First-principles data

Calculations on C6H4S4 (P-1) (at 1 GPa) with r2SCAN+D3(BJ) yield a hole effective mass (harmonic mean over directions) of 2.093 m_e.